Ba2La3Si3O12F (P63/m) was studied in r2SCAN, where its nearest neighbours (Si–O) equals 1.62 Å, its nearest neighbours (La–O) equals 2.37 Å, its nearest neighbours (La–F) equals 2.52 Å and its nearest neighbours (Ba–O) equals 2.67 Å.
Within r2SCAN+U, Ni2Si(P2O7)2 (#15) is found to have a nearest neighbours (P–O) of 1.48 Å, a nearest neighbours (Si–O) of 1.60 Å and a nearest neighbours (Ni–O) of 1.97 Å.
Ba6Pt2As (#12) was studied in r2SCAN+rVV10, where its nearest neighbours (Ba–Pt) equals 3.10 Å and its nearest neighbours (Ba–As) equals 3.21 Å.
Within r2SCAN, CuZn2GaS4 (I-42m) is found to have a nearest neighbours (Ga–S) of 2.29 Å, a nearest neighbours (Cu–S) of 2.30 Å and a nearest neighbours (Zn–S) of 2.33 Å.
Within r2SCAN+rVV10, Sr3Cu2O4Br2 (I4/mmm) is found to have a nearest neighbours (Cu–O) of 1.97 Å, a nearest neighbours (Sr–O) of 2.57 Å and a nearest neighbours (Cu–Br) of 3.09 Å.
Within r2SCAN, La2Ni2In (Pbam) is found to have a nearest neighbours (Ni–Ni) of 2.45 Å, a nearest neighbours (La–Ni) of 2.93 Å and a nearest neighbours (Ni–In) of 2.95 Å.
Within r2SCAN+rVV10, emplectite (BiCuS2) is found to have a nearest neighbours (Cu–S) of 2.27 Å and a nearest neighbours (Bi–S) of 2.57 Å.
Within r2SCAN, Sr4Mg3Ag (#123) is found to have a nearest neighbours (Sr–Ag) of 3.45 Å and a nearest neighbours (Sr–Mg) of 3.59 Å.